First-principles data

* wurtzite GaN [P63mc], K on Ga's site, charge 0, spin 1, about Cs symmetry: DD-PBE0 on HSE06 geometries total spin population on the Ga atoms -0.03 electrons, total spin population on the K atoms 0.08 electrons, total spin population on the N atoms 1.95 electrons